{"compound": "K2YTlI6", "space_group": "R3", "method": "HISS", "calculated smallest direct gap [eV]": 4.381}
{"compound": "β-Ga2O3", "space_group": "C2/m", "system": "-4.5% biaxial strain in the (001) plane, other dimensions held", "observed": "unstrained Ga2O3 (β, C2/m): smallest direct gap 4.9 eV (ARPES)", "method": "HSE", "calculated smallest direct gap [eV]": 4.879}
{"compound": "BeZnGe2As4", "space_group": "I-4", "system": "-0.5% uniaxial strain along [110]", "method": "MN12-SX", "calculated smallest direct gap [eV]": 1.209}
{"compound": "CS2", "space_group": "R-3c", "system": "at 4 GPa", "method": "HSE06+D3(BJ)", "calculated smallest direct gap [eV]": 3.032}
{"compound": "LiSO3F", "space_group": "C2/m", "system": "+0.75% biaxial strain in the (001) plane", "method": "rVV10", "calculated smallest direct gap [eV]": 5.554}
{"compound": "Al7N2P4As", "space_group": "R3m", "system": "on the lattice of Ga7N2P4As", "method": "HSE", "calculated smallest direct gap [eV]": 0.449}
{"compound": "XeF2", "space_group": "I4/mmm", "system": "at 2 GPa", "method": "DSH+SOC", "calculated smallest direct gap [eV]": 6.420}
{"compound": "Zn3In2O6", "space_group": "R3m", "system": "+3% biaxial strain in the (0001) plane, other dimensions held", "observed": "unstrained Zn3In2O6 (lamellar, wurtzite-type ZnO slabs interspersed with InO3 lamella, R-3m): band gap 2.6 eV", "method": "LDA", "calculated smallest direct gap [eV]": 0.490}
{"compound": "HgZn3SSe3", "space_group": "P3m1", "method": "DSH", "calculated smallest direct gap [eV]": 1.565}
{"compound": "tetragonal CHN", "space_group": "I4mm", "system": "at 6 GPa", "method": "DD-RSH-CAM", "calculated smallest direct gap [eV]": 9.491}
{"compound": "Fr2CuAgO4", "space_group": "Amm2", "system": "+2% uniaxial strain along [100]", "method": "DD-r2SCANH", "calculated smallest direct gap [eV]": 4.076}
{"compound": "TiNH", "space_group": "F-43m", "system": "+3% shear strain between [001] and [110]", "method": "HSE", "calculated smallest direct gap [eV]": 1.549, "energy relative to the unstrained cell [meV/atom]": 0.135, "shear stress [GPa]": 0.729}